Calculated properties

gaseous Ru(vtms)(CO)4, name: tetracarbonyl(vinyltrimethylsilane)ruthenium
functional: binary-encounter-Bethe (BEB) theory on G0W0 levels//ωB97X-D3(BJ)
remark: not checked against measurements
total electron-impact ionization cross section at 10 eV: 0.582 Å²
total electron-impact ionization cross section at 12 eV: 2.12 Å²
total electron-impact ionization cross section at 15 eV: 5.22 Å²
total electron-impact ionization cross section at 20 eV: 12.8 Å²
total electron-impact ionization cross section at 30 eV: 24.4 Å²
total electron-impact ionization cross section at 50 eV: 33.9 Å²

bare W(110) slab, Zn atom (bonded to 4 W of the surface) of the adsorbed product of the step ZnEt* → Zn* + Et* (earlier: ZnEt2 dissociates at its bond to Et), at a coverage of 0.88/nm²
functional: r²SCAN on r²SCAN+rVV10 geometries
remark: the product may have lower forms
Bader charge of Zn (ground state): -0.14 e
Bader charge of Zn (with the core hole, counting its charge): -0.07 e
adsorbate's gain of Bader electrons with the core hole (which overstates the charge transfer): 0.92

perovskite SrTiO3:Ba,Zr (6 Ba_Sr + 6 Zr_Ti per 8 f.u.), single SQS, zero stress, space group Cm, pseudocubic a ≤ b ≤ c
functional: DFT (LDA)
remark: not checked against measurements
lattice constant a: 4.074 Å
lattice constant b: 4.074 Å
lattice constant c: 4.089 Å
volume per formula unit: 67.86 Å³
mean bond angle at the anions that join octahedra: 167.4 degrees
largest deviation of a cell angle from 90°: 0.1 degrees

clean ZrN(100) surface, ordered monolayer of the carboxylic acid C9H18O2 (R-COOH → RCOO* + ½ H2, R = octyl)
functional: optB88-vdW on rev-vdW-DF2 geometries
remark: not checked against measurements; a small difference, which magnifies errors
reaction energy per added molecule (on going from 3.18 to 3.82 per nm², negative if favourable): -4.2 eV
reaction energy per added molecule (on going from 3.82 to 4.77 per nm², negative if favourable): -4.1 eV

Ge_Ta in a-Ni50Ta50, site average
functional: PBEsol on r²SCAN geometries
remark: not checked against measurements; a learned potential made the glass; only 2 sites gave a value; sites were chosen for an easy hop of the host's atom
binding energy to a neighbouring Ta vacancy (positive if they attract): 0.00 eV
barrier to hop into a neighbouring Ta vacancy: 0.36 eV

uncoated rutile-phase TiO2(110), ordered monolayer of the carboxylic acid C13H23F3O2 (R-COOH → RCOO* + H*, R = 12,12,12-trifluorododecyl, H* on a surface anion), molecules packed at 2.61 per nm², 1 to a cell
functional: BEEF-vdW on rev-vdW-DF2 geometries
remark: this kind of calculation missed its lab check; sensitive to the slab's thickness; such changes were mostly too negative
change in work function on coating (the step in the vacuum level, with no band bending): -0.25 eV

C diffusion along the symmetric tilt grain boundary of hcp Ru with boundary plane (11-21) and tilt axis [1-100]
functional: DFT-PBEsol
remark: the same calculation in r2SCAN missed its lab check
energy of the substitutional C above the most stable state of C there: 1.37 eV
energy of the interstitial C above the most stable state of C there: 0.00 eV

2D α-In2Se3-like AlGaSe2Te with the bottom-to-top atomic sequence Se-Al-Te-Ga-Se, centred-middle-anion AbCaB stacking, both metals sixfold, clamped to the polar lattice, referenced to the polar form with its fourfold metal below
functional: r²SCAN+rVV10
remark: not checked against measurements; rough, as the gap is nearly or fully closed; the gap closes away from the polar form, so it's sensitive to the k-mesh; the polar form is unstable
energy relative to the polar form: -30.88 meV per 5-atom cell

V_O at the 180° domain wall parallel to (010) in the polar orthorhombic Pca2₁ phase of HfO2, DW type: tetragonal pattern conserved with no polar-layer offset, charge: +1, defect position in nonpolar parent cell: (0.25, 0.25, 0.25), site: 4-fold O, DW area per defect: 53 Å²
functional: HSE06 on r²SCAN+rVV10 geometries
remark: not checked against measurements; uncorrected for its images' field, which can attract the wall
binding energy to the wall (positive if they attract): 0.470 eV
size of its energy difference between the two domains: 0.003 eV

Si0.5Ge0.5(100) with coadsorbed OH (on every dimer Si) and H (on every dimer Ge) in an alternating-side pattern along the row, etch step (*Ge)(*GeH)(*Si)Si(OH) + HF(g) + HF(g) → (*Ge)(*Si)SiF(OH) + *GeH2 + HF(g) (HF breaking the Si-Ge dimer bond, with a second HF as the proton's relay), reacting Si initially bonded to O (1.66 Å), Si (2.36 Å), Ge (2.40 Å) and Ge (2.46 Å), breaking the 2.46 Å bond, cell area 1.22 nm²
functional: RPBE//r²SCAN+rVV10
remark: not checked against measurements; one random arrangement of the alloy
co-adsorption energy of both molecules before reaction (negative if bound): -0.70 eV

reaction Rh(EtCp)(cod)* + O* → Rh(EtCp)* + cyclo[CH(O)CH2CH2CHCHCH2CH2CH]* on Rh(111) precovered with 7.6 O per nm², 1.57 nm² cell, cod: 1,5-cyclooctadiene
functional: r²SCAN+rVV10//rev-vdW-DF2
remark: the same calculation in rev-vdW-DF2 missed its lab check on clean surfaces' barriers; includes a transfer of charge that depends on the cell, and is probably overstated; the layer has a lower arrangement that the search missed; the barrier may be too high, as the path starts above the reactants' lowest state; the layer rearranges into a higher form than its reference, and a lower one may exist; the search may have missed a lower arrangement of the layer; only an estimate, as no saddle converged; the slab's lower magnetic state isn't used
activation barrier from the separately adsorbed reactants: 2.50 eV

SiO2(101) (α-cristobalite, 4.9 single silanols/nm²), reaction O-SiH3* + MeOH → O-SiH2(OMe)* + H2 (co-reactant's ligand exchange; following O-H* + SiH3(NiPr2) → O-SiH3* + HNiPr2; the grafted Si is bonded to one O of the surface), computational cell spanning 1.63 nm^2
functional: r²SCAN+rVV10
remark: this method missed its lab check on barriers; a higher saddle may lie on the way
activation barrier (from the adsorbed state): 1.36 eV
transition-state energy (relative to the separated reactants): 0.55 eV
reverse barrier (from the adsorbed products): 1.93 eV